Simulation summary

Q: What does CCSD(T)//ωB97X-D3(BJ) give for the gas-phase dissociative electron attachment e⁻ + SiH(NMe2)3 → Si(NMe2)3⁻ + H (remark: not checked against measurements)?
A: The thermodynamic energy threshold E_thr at 0 K is 2.94 eV.

Task: estimate the PBE0-D3(BJ)//ωB97X-D3(BJ) result for the gas-phase ion-pair formation e⁻ + VCl3(NHtBu) → VCl2(NHtBu)⁺ + Cl⁻ + e⁻ (remark: not checked against measurements).
Answer: thermodynamic energy threshold E_thr at 0 K 7.67 eV

Q: What does binary-encounter-Bethe (BEB) theory on G0W0 levels//ωB97X-D3(BJ) give for gaseous Mo(NtBu)H2 (name: (tert-butylimido)dihydridomolybdenum) (remark: not checked against measurements)?
A: The total ionisation cross section σ_ion for 70 eV electrons is 20.3 Å², the total ionisation cross section σ_ion for 100 eV electrons is 19.6 Å², the total ionisation cross section σ_ion for 200 eV electrons is 15.4 Å², the total ionisation cross section σ_ion for 500 eV electrons is 9.01 Å² and the total ionisation cross section σ_ion for 1000 eV electrons is 5.44 Å².

Q: What does PBEsol ΔSCF on HSE06 geometries give for a Si atom (bonded to 1 N at 1.78 Å and 3 C at 1.86 to 1.91 Å; 4.7 Å from the defect's centre; 2.2 Å into the 4H-SiC from the interface) at interstitial H (charge -1; 6.8 Å into the 4H-SiC from the interface) in a stack of nitrided SiO2/4H-SiC(11-20) (remark: atoms' shifts narrowly missed their lab check; one small model of the interface; the frozen core made Si's shifts 12% too large in test molecules)?
A: The Si 2p chemical shift relative to the same atom in the absence of the defect is -0.38 eV, the initial-state component of the Si 2p CLS vs. the same atom in the defect-free cell is -0.38 eV and the ΔEB^final(Si 2p), screening term only, vs. the same atom without the defect is 0.00 eV.

Task: estimate the r2SCAN on HSE06 geometries result for C on Si's site next to F on C's site in 4H-SiC [P63mc] (4H polytype, charge 0, spin 1/2, on the hexagonal site of Si and the quasi-cubic site of C, about Cs symmetry, nucleus: Si with 4 C at 1.89 to 1.93 Å, 3.02 Å from the atom with the most spin, mean of 2 alike) (remark: the isotropic part lacks core polarization).
Answer: ²⁹Si isotropic hyperfine coupling constant -22.4 MHz and ²⁹Si anisotropic hyperfine parameter b (with A∥ = a + 2b) -1.70 MHz

Task: estimate the RPBE on r2SCAN geometries result for a substitutional cadmium impurity at the nickel site in Ni3Si [Pm-3m] (element-rich limits at μi = μi(pure element) or where a vacancy formation energy reaches zero, other compounds neglected) (remark: not checked against measurements).
Answer: solution energy of Cd under Ni-rich conditions, relative to bulk Cd 2.04 eV and solution energy of Cd under Si-rich conditions, relative to bulk Cd 1.47 eV

Task: estimate the harmonic transition-state theory on r2SCAN+rVV10//rev-vdW-DF2 result for the surface reaction (CH3)2NNH2(ads) → N(CH3)2(ads) + NH2(ads) on CH2CHCH2-covered Mo(110) (2.7 CH2CHCH2 per nm²) (1.12 nm² surface supercell) (remark: the same calculation in rev-vdW-DF2 missed its lab check on clean surfaces' barriers; the layer rearranges into a higher form than its reference, and a lower one may exist; may be too fast, as any rise to the separated fragments isn't counted).
Answer: log₁₀ of the forward rate constant kf (s⁻¹) at 200 °C 8.3, log₁₀ of the forward rate constant kf (s⁻¹) at 300 °C 9.0 and log₁₀ of the forward rate constant kf (s⁻¹) at 400 °C 9.6

Task: estimate the HSE06 result for an added S atom at a regular Si-Si bond near the Si4O5N2/Si(001) interface (at a depth of 0.1 Å in amorphous Si4O5N2 from interface 2) (remark: one site in one model; the passivant doesn't stay bonded at the defect).
Answer: M_tot (spin) for charge state -1 1 μB, nearest-neighbor distance of the S atom, to Si, charge state -1 2.161 angstrom, q_IAO(S), charge state -1 -0.53 e and largest atomic Hirshfeld spin population, on Si, charge state -1 0.23 μB

Q: What does r2SCAN ΔSCF on r2SCAN+rVV10 geometries give for a surface Zr atom (bonded to 6 O, and to F of the adsorbate; 1.6 Å below the adsorbate-free surface's top heavy atom) beside intact adsorbed SF6 on hydroxylated monoclinic ZrO2 (-111) facet with 4.5 μ-OH groups per nm² (adsorption density 0.75 nm⁻²) (remark: its lab check passed, but had no case like this; its calibration, in a metal, may not carry over; less sure for a transition metal in a compound)?
A: The Zr 3d5/2 core-level binding energy (CLBE, from the surface's pre-adsorption vacuum level, aligned to one measured peak) is 185.90 eV.

Q: What does r2SCAN on r2SCAN+rVV10 geometries give for a C atom (bonded to 3 H and C; 2.6 Å above the adsorbate-free surface's top heavy atom; one of 2 alike) of intact adsorbed SiH2(NEt2)2 on 0.25 ML O(hcp)/Ru(0001)-(2×2) (adsorption density 0.57 nm⁻²) (remark: partly dissociated, with a bond stretched by over 18%; at best metastable, as a reacted form is lower; a bond of the surface opens)?
A: The Bader charge on C in the ground state is -0.06 e, the Bader atomic charge q(C) in the core-hole final state, hole charge counted is -1.11 e, the number of electrons gained by the adsorbate on core-hole formation from Bader analysis, which overestimates the charge transfer is 0.37 and the full span of initial-state C 1s XPS shifts within the set of like atoms (highest − lowest) is 0.18 eV.

Q: What does PBE0-D3(BJ)/SMD//B3LYP-D4 give for the aqueous cleavage of the In-O bond of In(OH)F(H2O)-OIn(OH)2(H2O) (a cluster model of In2O3) by acid hydrolysis with H3O⁺ (3 further explicit waters, etchant at 1 mol/L, hydrolysis) (remark: this method missed its lab check; the metal has fewer neighbors than in many solids, so may react far more easily than its film; the metal may hold too few waters; ωB97M-V's barriers on metals are below measured ones; forms with a further bridge, which can be much lower, were left out)?
A: The largest free energy barrier at 25 °C measured from the reactants or any preceding minimum is 34.7 kJ/mol and the log₁₀(k_TST/s⁻¹) per bond (25 °C, [etchant] = 1 M) is 6.7.

Task: estimate the r2SCAN on HSE06 geometries result for a substitutional fluorine impurity at the oxygen site neighboring a substitutional yttrium impurity at the aluminum site in alpha-Al2O3 [R-3c] (charge 0, spin 1/2, about C1 symmetry, nucleus: O with 4 Al at 1.87 to 2.07 Å, 2.97 Å from the atom with the most spin) (remark: this charge is never the stable one).
Answer: oxygen-17 quadrupole coupling constant (QCC) 2.08 MHz and net spin within the atom's Voronoi cell 0.043 electrons

Q: What does HSE06 give for interstitial hydrogen neighboring interstitial hydrogen in O4SiZr [I4_1/amd] (charge -1, spin 1/2, about C1 symmetry, nucleus: Si with 4 O at 1.61 to 1.64 Å, 3.69 Å from the atom with the most spin) (remark: this charge is never the stable one; the isotropic part lacks core polarization)?
A: The ²⁹Si A-tensor principal component of least magnitude is -1.47 MHz, the intermediate-magnitude principal value of the ²⁹Si hyperfine tensor is -1.93 MHz and the silicon-29 hyperfine interaction along the principal axis of strongest coupling is -3.55 MHz.

Q: What does r²SCAN give for a substitutional aluminum impurity neighboring interstitial lithium in diamond-cubic Ge (at the measured lattice, charge 0, C3v symmetry, local vibrational mode: the 2nd highest of 4, 2-fold degenerate)?
A: The vibrational frequency in the harmonic approximation is 368 cm⁻¹, the harmonic vibrational frequency (64-site supercell, single k-point) is 376 cm⁻¹ and the vibrational frequency in the harmonic approximation with lithium-6 rather than lithium-7 in the defect centre is 391 cm⁻¹.

Task: estimate the HSE06 result for a substitutional scandium impurity at the magnesium site neighboring an oxygen vacancy in MgO [Fm-3m] (most favourable atomic arrangement for each defect charge) (remark: the pair may not be bound; the supercell may bias an open shell's anisotropy; not checked against measurements).
Answer: lowest diagonal component of the elastic dipole tensor in its principal axes, for charge state +2 and a Fermi level at the valence band edge (positive if it swells the crystal) 8.4 eV, intermediate principal double-force moment of the defect (elastic dipole, positive = expansive), charge +2, Fermi level at the top of the valence band 8.9 eV and largest eigenvalue of the defect force-dipole tensor at charge +2, with the Fermi level at the valence band edge (positive when the defect expands the lattice) 8.9 eV

Task: estimate the DD-PBE0 on HSE06 geometries result for a substitutional iridium impurity at the silicon site in β-N4Si3 [P6_3/m] (charge -2, spin 1/2, about C1 symmetry, nucleus: Ir with 5 N at 2.01 to 2.43 Å, part of the defect and with the most spin) (remark: transition-metal guests' couplings missed their lab check; the ground state is unsure; much of the isotropic part may be the PAW potential's error; the PAW potential made test molecules' isotropic parts too large; the orbital term is left out, and may be large; the isotropic part lacks core polarization).
Answer: isotropic ¹⁹³Ir hyperfine coupling a 0.79 MHz

Q: What does transition-state theory on r2SCAN+rVV10 give for a lone aluminum adatom at an A step on Al(111) whose edge has magnesium in every second site (remark: this method missed its lab check on barriers; the adatom is metastable, as it's lower once it enters or rearranges the surface; the added element's arrangement is assumed; only a scale, as the barrier is under 3 kT)?
A: The terrace hopping rate per path at 100 °C is 2.2e+11 s⁻¹, the terrace hopping rate per path at 250 °C is 5e+11 s⁻¹ and the terrace hopping rate per path at 400 °C is 7.9e+11 s⁻¹.

Task: estimate the r²SCAN result for a substitutional beryllium impurity at the titanium site in Si3Ti5 [P6_3/mcm] (most favorable crystallographically distinct site).
Answer: magnetic moment on the Be atom 0.02 μB, Ω_rel -7.0 Å3, minimum Be-Ti distance 2.51 angstrom and minimum Be-Si distance 2.59 angstrom

Task: estimate the DD-PBE0 on HSE06 geometries result for a substitutional silicon impurity at the hafnium site neighboring an oxygen self-interstitial in polar orthorhombic HfO2 [Pca2_1] (spin-1/2 center with charge +1 and roughly C1 symmetry) (remark: the electron may be partly the host's own).
Answer: sum of Hf atomic spin populations 0.01 electrons, sum of O atomic spin populations 1.00 electrons and sum of Si atomic spin populations -0.01 electrons

Q: What does HSE06 on r2SCAN geometries give for InGaZnO4 (R3m) with V on 11.1% of the In sites (1.4×10²¹ cm⁻³) (crystal with Ga and Zn in separate layers, periodic array of neutral dopants, at the undoped r2SCAN lattice, site symmetry m, no spin-orbit coupling) (remark: not checked against measurements; another form is close in energy, and other methods may prefer it; the relaxation didn't fully converge)?
A: The atom-projected weight of V at the conduction band edge EC is 0.9 % and the difference in conduction band edge energy between spin channels (minority minus majority) is 0.006 eV.

Task: estimate the ωB97M-V/C-PCM//B3LYP-D4 result for Si–N bond rupture upon H3PO4 attack on the silicon nitride model compound SiF3-NHSi(OH)3 in aqueous media (3 added explicit waters, c(etchant) = 1 mol/L, along the associative path) (remark: this method missed its lab check; another path, with a much lower barrier, may be taken instead; ωB97M-V's Si-N barriers are far below those from measured etch rates).
Answer: largest free energy barrier at 25 °C measured from the reactants or any preceding minimum 41.3 kJ/mol and log₁₀(k_TST/s⁻¹) per bond (25 °C, [etchant] = 1 M) 5.6

Task: estimate the B3LYP-D4/C-PCM with 12 explicit outer waters result for aqueous [Pt(NO3)2(H2O)2] (square planar, singlet, ligand bound by 2 O; ligand, in any protonation state: nitrate).
Answer: dav(Pt–O_ligand) 2.026 angstrom, mean bond length ⟨Pt–Ow⟩ 2.042 angstrom, H-bond count with outer waters (solute as donor) 3 and hydrogen-bond number NHB (donor: outer waters, acceptor: solute) 4

Task: estimate the HSE06 ΔSCF on r2SCAN+rVV10 geometries result for a C atom (bonded to H, N and C; one of 2 alike) of intact adsorbed pyridine on bare GaN(10-10) (coverage 1.01 per nm²) (remark: its lab check passed, but had no case like this; less sure, as electrons probably drifted into a level that the hole pulls down).
Answer: C 1s core-level binding energy (CLBE, from the surface's pre-adsorption vacuum level, aligned to one measured peak) 291.50 eV

Task: estimate the RPBE result for Cu replacing Si at the coincidence heterointerface of the tetragonal polymorph of MoSi2, (110) face, and the N-terminated (111) face of TiN (0.71 nm² of interface per solute atom, surface cell ratio 4:9, relative rotation 0.1°, residual TiN strain 0.9% / 0.6%) (remark: the same calculation in r2SCAN missed its lab check; an idealized interface, with no sites tried inside the TiN; the fracture surfaces are metastable).
Answer: Rice-Wang change in work of separation per solute atom, solute on the TiN fracture surface (negative if embrittling) -0.31 eV

Task: estimate the PW6B95-D3(BJ)//ωB97X-D3(BJ) result for the precursor complex in the gas-phase ligand metathesis of SiF(CH3)3 with Al(CH3)3 giving Si(CH3)4 and Al(CH3)2F (S = 0) (remark: not checked against measurements).
Answer: enthalpy relative to the separated reactants at 298 K -51.5 kJ/mol

Task: estimate the RPBE on r2SCAN geometries result for gallium diffusing by the vacancy mechanism in B2Nb [P6/mmm] (substituting for Nb, as a complex with a vacant Nb site) (remark: not checked against measurements).
Answer: solute–vacancy binding energy (positive = attractive) 0.32 eV

Task: estimate the LAK ΔSCF on r2SCAN geometries result for a Zn atom (neighbours O at 1.97, 1.98, 2.07, 2.23 and 2.29 Å; nearest metal Zn at 2.88 Å; 2.5 Å from the defect) at interstitial H (charge +1; as a hydroxyl; nearest metals Zn at 2.3 Å, Zn at 2.4 Å, Zn at 2.5 Å, Ga at 2.8 Å and Zn at 2.8 Å) in a-In–Ga–Zn–O with cation ratio In:Ga:Zn = 1:3:6 (remark: not checked against measurements; a learned potential made the glass; without the cell's charged background, about 0.2 eV higher per unit of positive charge).
Answer: Zn 2p XPS binding energy shift vs. the mean over Zn atoms in the defect-free film 0.48 eV

Task: estimate the HSE06 ΔSCF result for a Ga atom (bonded to 4 O at 1.85 to 1.92 Å; 4.8 Å from the defect's centre; 1.2 Å into the amorphous In3GaZn2O8 from the interface) at an O vacancy with added H (charge +3; 1.2 Å into the amorphous In3GaZn2O8 from the interface) in a stack of amorphous Al2O3 on an amorphous In3GaZn2O8 substrate (remark: atoms' shifts narrowly missed their lab check; one small model of the interface; includes a wider rearrangement of the stack; atoms move off their sites; the passivant doesn't stay bonded at the defect).
Answer: Ga 2p chemical shift relative to the same atom in the absence of the defect 0.29 eV

Task: estimate the DD-PBE0 + transition-state theory with r2SCAN prefactors result for molecular H2 trapped interstitially in an amorphous In/Ga/Zn oxide, In:Ga:Zn = 1:4:1 (mean across sites adjacent to voids) (remark: a learned potential made the glass; not checked against measurements).
Answer: log10 k for the minimum-barrier hop of H2 to a new site (k in s⁻¹), q = 0, at 100 °C -2.6, log10 k for the minimum-barrier hop of H2 to a new site (k in s⁻¹), q = 0, at 250 °C 1.7 and log10 k for the minimum-barrier hop of H2 to a new site (k in s⁻¹), q = 0, at 400 °C 4.1

Q: What does HSE06 + a hydrogenic model with r2SCAN's band mass give for a substitutional iodine impurity at the tellurium site in rhombohedral Bi2Te3 [R-3m] (at the 3a Wyckoff position with 6 Bi nearest neighbours, average distance 3.27 Å) (remark: spin-orbit coupling matters here, and is left out; this method missed its lab check)?
A: The (0/+1) CTL above the VBM is 0.86 eV and the (0/+1) CTL below the CBM is 0.00 eV.

Q: What does r2SCAN+rVV10 give for ZrCl4 on clean Nb(110) (molecular adsorbate, areal density 0.81 nm⁻²) (remark: partly dissociated, with a bond stretched by over 18%)?
A: The shortest bond from adsorbate Zr to surface Nb is 2.38 angstrom, the shortest bond from adsorbate Cl to surface Nb is 2.56 angstrom and the largest Δr(Zr–Cl) upon adsorption is 0.503 angstrom.

Task: estimate the r2SCAN + Landauer transport result for Zn at the Σ27 (115)[1-10] symmetric tilt grain boundary of fcc Cu (sitting substitutionally on Cu positions, solute excess counted as 1.0 solute atoms per nm²) (remark: this method missed its lab check on pure metals' clean boundaries; may depend on the cell's size; may not be converged; the boundary changed form in its last relaxation).
Answer: additional specific resistance due to the solute -0.001 fΩ m², areal resistance 0.120 fΩ m², ⟨R⟩, average electron reflection probability 12.0 % and ballistic Landauer conductance per unit area 0.9944 ×10¹⁵ S/m²